Computed values

1. a (001) superlattice of rock-salt SrO and BaO, 2 and 1 cation planes in turn, stress-free: HSE06 on r²SCAN+rVV10 geometries (remark: not checked against measurements) energy relative to 0.667 rock-salt SrO + 0.333 rock-salt BaO 67.0 meV per formula unit